Within HSE06, an Ar_i center in zincblende ZnS in F-43m is found to have a nearest-neighbor Ar-Zn distance (charge state +2) of 2.53 Å.